DFT results

Crystal; Symmetry; System; Theory; Remark; C 1s core-level shift relative to the same site in the perfect crystal [eV]; ΔEB(C 1s) relative to the perfect-crystal C site average [eV]
4H-SiC; P63mc; interstitial Si, 4H polytype, charge +2, atom: C with 5 Si at 1.86 to 2.05 Å, 1.9 Å from the defect; HSE06 ΔSCF on r²SCAN geometries; such values missed their lab check; 1.98; 1.95